First-principles data

monoclinic La2AgP2O (C2/m)
functional: HSE06 hybrid DFT
calculated smallest direct gap: 0.636 eV
hole mass (harmonic mean over directions): 0.560 m_e

trigonal Ca2Ni3 intermetallic (P-3m1)
functional: OFR2
density of states within about 0.2 eV of the Fermi level: 0.844 states/eV per atom

monoclinic Co2NiIn3 intermetallic (C2/m)
functional: DFT-LDA
remark: doubtful: it includes the strain energy of another functional's geometry
formation energy: 0.19 eV/atom

Ag2RuBr6 (Fm-3m), on the lattice of K2RuBr6
functional: PBEsol+DMFT
largest lasting moment of a d shell in the paramagnet: 1.711 μB
largest instantaneous moment of a d shell: 2.125 μB

tetragonal yttrium scandium indium nitride YScIn2N4 (P4/mmm), biaxially strained by +1.2% in the (001) plane
functional: PET-OMAD-S (machine-learned potential)
energy relative to the unstrained cell: 3.543 meV/atom
mean in-plane stress, positive in tension: 3.604 GPa

LaHfAs (P4/nmm)
functional: HSEsol
lowest optical phonon at the zone centre (negative if imaginary): 92.91 cm⁻¹

Hf5ZrRh4Cu2 (I4/mmm)
functional: DFT (PBEsol)
volume: 16.8 Å³/atom

rhombohedral indium gallium aluminum phosphide InGa3Al4P8 (R3m)
functional: MACE-MPA-0 (machine-learned potential)
remark: without LO-TO splitting
highest zone-center phonon: 446 cm-1